Calculated properties

optB86b-vdW predicts that Y<sub>2</sub>PbSi in Amm2 has a volume of 25.1 Å3/atom.
TM gives VTa<sub>2</sub>TiN<sub>4</sub> in P3m1 a density of electronic states g(E) within roughly 0.2 eV on either side of the Fermi level of 0.404 states/eV per atom.